First-principles data

K2CeCdO4 (P2/m, No. 10) by r2SCAN -> average Bader volume of K 18.4 Å^3, average Bader volume of Ce 15.9 Å^3, average Bader volume of Cd 15.6 Å^3, average Bader volume of O 15.2 Å^3
Hf6Rh7Al16 (Fm-3m, No. 225) by r2SCAN -> average Bader volume of Hf 16.0 Å^3, average Bader volume of Rh 31.8 Å^3, average Bader volume of Al 8.6 Å^3
Ca2Co2Ge2C (C2/m, No. 12) by r2SCAN -> average Bader volume of Ca 13.2 Å^3, average Bader volume of Co 14.6 Å^3, average Bader volume of Ge 23.1 Å^3, average Bader volume of C 14.3 Å^3
BiTeAt (P3m1) by r2SCAN+rVV10 -> average Bader volume of Bi 27.3 Å^3, average Bader volume of Te 43.0 Å^3, average Bader volume of At 47.9 Å^3
Cm2MoN4 (Fddd, No. 70) by r2SCAN -> average QTAIM atomic volume of Cm 18.5 Å^3, average Bader volume of Mo 11.7 Å^3, average Bader volume of N 15.1 Å^3
ScFeRh14 (P4/mmm, No. 123) by r2SCAN -> average Bader volume of Sc 9.0 Å^3, average Bader volume of Fe 10.3 Å^3, average Bader volume of Rh 14.6 Å^3
LiUBr2Cl4 (C2, No. 5) by r2SCAN+rVV10 -> average Bader volume of Li 3.8 Å^3, average Bader volume of U 17.6 Å^3, average Bader volume of Br 36.1 Å^3, average Bader volume of Cl 31.8 Å^3
PdGeAs4 (P2_1/c, No. 14) by r2SCAN -> average Bader volume of Pd 17.3 Å^3, average Bader volume of Ge 16.1 Å^3, average Bader volume of As 20.7 Å^3